Computed values

Q: What does r²SCAN give for Sc3Zn4Sn2 (C2/m)?
A: The wavelength of the reflectance dip is 460 nm and the reflectance at the dip minimum is 46 %.

Q: What does r²SCAN give for Au$_{2}$PtIn (P4/mmm, No. 123)?
A: The wavelength of the reflectance dip is 420 nm and the reflectance at the dip minimum is 47 %.

Task: estimate the r²SCAN result for BaYMg$_{2}$Au$_{4}$ (R$\bar{3}$m, No. 166).
Answer: wavelength of the reflectance dip 410 nm and reflectance at the dip minimum 36 %

Q: What does r²SCAN give for BaPd$_{3}$In$_{2}$ (P6/mmm, No. 191)?
A: The wavelength of the reflectance dip is 440 nm and the reflectance at the dip minimum is 40 %.

Task: estimate the r²SCAN result for Zr6TiGa2 (P-62m).
Answer: wavelength of the reflectance dip 450 nm and reflectance at the dip minimum 49 %

Q: What does r²SCAN give for Ti$_{5}$TaSn$_{2}$ (I4/mmm, No. 139)?
A: The wavelength of the reflectance dip is 660 nm and the reflectance at the dip minimum is 49 %.

Q: What does r²SCAN give for MnNi4Au (F-43m)?
A: The wavelength of the reflectance dip is 410 nm and the reflectance at the dip minimum is 51 %.

Task: estimate the r²SCAN result for HfCd (P4/nmm, No. 129).
Answer: wavelength of the reflectance dip 520 nm and reflectance at the dip minimum 48 %